Calculated properties

formula, case, theory, remark, result
amorphous In-Ga-Zn oxide (In:Ga:Zn = 1:3:2), defect-free, LAK on r2SCAN geometries, such values missed their lab check; a learned potential made the glass, "maximum mean magnitude of the ⁶⁷Zn nuclear quadrupole coupling constant C_Q over 8 quenched samples 24.1 MHz; 1σ configurational spread of the mean ⁶⁷Zn quadrupole coupling magnitude C_Q among 8 quenched configurations 1.2 MHz; mean size of the quadrupole coupling C_Q of ⁷¹Ga, mean over 8 quenched samples 16.1 MHz; average magnitude of the ⁷¹Ga quadrupole coupling constant C_Q, minimum of 8 quenched samples 14.4 MHz; gallium-71 mean absolute C_Q (max of 8 quenched samples) 18.0 MHz; 1σ spread in mean magnitude of C_Q for ⁷¹Ga between 8 independently quenched samples 1.1 MHz"
amorphous phase of In-Ga-Zn-O with 10:1:1 cation stoichiometry, "6 Zn atoms, defect-free, melt-quenched sample 5", r2SCAN with semicore states, such values missed their lab check; a learned potential made the glass, mean absolute C_Q(⁶⁷Zn) (all sites) 20.8 MHz; mean absolute ⁶⁷Zn C_Q of the 3 ZnO4 sites 21.9 MHz; mean absolute ⁶⁷Zn C_Q of the 3 ZnO5 sites 19.6 MHz